First-principles data

bare MgO(100), surface Mg atom (bonded to 5 O, and to N of the adsorbate; 0.1 Å above the adsorbate-free surface's top heavy atom; Mg-O 2.03 to 2.31 Å, Mg-adsorbate N 2.45 Å) beside intact adsorbed W(NtBu)2(NMe2)2, coverage 0.57 per nm² by r²SCAN ΔSCF on r²SCAN+rVV10 geometries (remark: its lab check passed, but had no case like this) => Mg 2p3/2 binding energy shift relative to the substrate peak 0.63 eV, Mg 2p3/2 XPS shift due to initial-state effects, measured from the substrate's own peak 0.61 eV, Mg 2p3/2 XPS shift due to final-state effects, measured from the substrate's own peak 0.02 eV
4H-SiC [P63mc], Ca on Si's site, 4H polytype, charge -1, spin 1/2, on the quasi-cubic site of Si, about Cs symmetry, nucleus: Si with 4 C at 1.87 to 1.89 Å, 3.21 Å from the atom with the most spin by PBEsol on HSE06 geometries (remark: rough, as it's sensitive to the k-mesh; the isotropic part lacks core polarization) => isotropic ²⁹Si hyperfine parameter A_iso -5.48 MHz, ²⁹Si anisotropic hyperfine parameter b (with A∥ = a + 2b) -0.48 MHz
SiH₃SiH₂SiH₂* on TaSi₂(101̄2) (Si-terminated) with 9.2 Cl per nm² pre-adsorbed, cell cross-section 1.53 nm^2 by rev-vdW-DF2 (remark: this method missed its lab check on clean surfaces; the surface itself rearranges; the layer rearranges into a higher form than its reference, and a lower one may exist; the layer has a lower arrangement that the search missed; may include a further rebuilding of the surface; the layer is metastable) => formation energy relative to SiH₄(g) and H₂(g) 0.58 eV
amorphous ternary oxide containing indium and zinc in a mole ratio of 1 to 2, O atom (neighbours Zn at 1.93 Å (which has 4 O), In at 2.05 Å (5 O), In at 2.13 Å (6 O); 3.23 Å from the defect) at an O vacancy (charge +2; the missing O was bonded to 3 Zn; nearest metals Zn at 2.1 Å, Zn at 2.2 Å, Zn at 2.8 Å, Zn at 2.8 Å and Zn at 3.2 Å), 1 eV broadening applied, energy calibrant: measured ZnO peak by LAK with a full core hole on r²SCAN geometries (remark: such values missed their lab check; a learned potential made the glass) => O K-edge absorption onset at a cross section of 0.25 Mb 531.24 eV, center of mass of the O K-edge XAS spectrum between 528 and 548 eV 538.52 eV, energy of the 1st of 2 peaks in the oxygen K-edge X-ray absorption spectrum 532.7 eV, O K-edge photoabsorption peak location (no. 2 of 2) 537.7 eV
monoclinic zirconia, Mg_Zr-N_O complex, charge 0, spin 1/2, on the O site with 3 Zr at a mean 2.09 Å, about C1 symmetry, nucleus: Zr with 6 O at 2.05 to 2.31 Å and 1 N at 2.26 Å, 2.26 Å from the atom with the most spin by HSE06 (remark: the isotropic part lacks core polarization) => anisotropic component (A∥ − A_iso)/2 of the ⁹¹Zr hyperfine tensor 0.66 MHz
aluminum adatom on free-standing single-layer 1T-SnS₂ by dielectric-dependent range-separated hybrid r²SCAN (remark: a further charge may be stable) => stable charge state at midgap Fermi level 1 e, largest stable q (signed) 2 e, lowest thermodynamically stable charge state -1 e
wurtzite gallium nitride, F_N-Mn_Ga complex, charge -1, spin 5/2, about C1 symmetry, nucleus: Ga with 4 N at 1.91 to 1.96 Å, 3.19 Å from the atom with the most spin by HSE06 => nuclear quadrupole coupling constant (NQCC) of gallium-69 -9.47 MHz, asymmetry parameter η 0.65, site spin magnetisation (Voronoi-cell integration) 0.008 electrons, atomic s spin population ρ_s (PAW sphere) 0.002 electrons, integrated p spin density inside the atomic PAW sphere 0.003 electrons, integrated d spin density inside the atomic PAW sphere 0.002 electrons
aqueous [Ba(C4H4O6)(OH)(H2O)5]⁻, distorted dodecahedral, singlet, ligand bound by 2 carboxyl O, protonated at alcohol O ×2; ligand, in any protonation state: L-tartrate by B3LYP-D4/C-PCM with no outer waters => highest normal-mode frequency (harmonic) 3847 cm⁻¹